Simulation summary

| Crystal | Symmetry | Method | Formation energy per atom [eV per atom] |
|---|---|---|---|
| Y2Cr2O7 | C2/m, No. 12 | r²SCAN+U | -2.88 |
| ScMgAgGa | F-43m, No. 216 | DFT-r2SCAN | -0.40 |
| FeIn2PuO8 | Cmmm, No. 65 | r²SCAN+U | -2.00 |
| Nb3SI3Br4 | P3m1, No. 156 | r²SCAN+rVV10 | -1.01 |
| MoNiAu2 | P4mm, No. 99 | DFT-r2SCAN | 0.09 |
| Na3Cr3NbS8 | R-3m, No. 166 | DFT-r2SCAN | -1.22 |
| (H3O)AsF6 | P-1, No. 2 | r²SCAN+rVV10 | -1.93 |
| TlYVCl6 | P-31c | r²SCAN+U+rVV10 | -1.95 |
| ZnNbF6 | C2/m | DFT-r2SCAN | -2.99 |
| MnFe4IrSi2 | P-4m2, No. 115 | DFT-r2SCAN | -0.28 |
| Cr2GeTe6 | P-31m, No. 162 | r²SCAN+rVV10 | -0.23 |
| Sr16V12O39 | P1, No. 1 | r²SCAN+U | -2.97 |
| Cu2ZnIrO6 | P1, No. 1 | r²SCAN+U | -0.92 |
| CaMg5Ga2 | Immm, No. 71 | DFT-r2SCAN | -0.21 |
| hexagonal PuGa3 | - | DFT-r2SCAN | -0.47 |
| CrMn3Ge | Cm, No. 8 | DFT-r2SCAN | -0.07 |
| CuC3N3H4Br | P-1, No. 2 | r²SCAN+rVV10 | -0.08 |
| SmFeSi | P4/nmm | DFT-r2SCAN | -0.52 |
| Be2NpI8 | C2/m, No. 12 | r²SCAN+rVV10 | -0.80 |
| C4O4N4Cl2 | P21/c, No. 14 | r²SCAN+rVV10 | 0.11 |
| LiAgBi2S4 | P2/m | DFT-r2SCAN | -0.58 |
| RbAgMnCl4 | P21/m | r²SCAN+U+rVV10 | -1.48 |
| ScAu4Al3 | R-3m, No. 166 | DFT-r2SCAN | -0.51 |
| Mn2MoAl | P4/mmm | DFT-r2SCAN | -0.09 |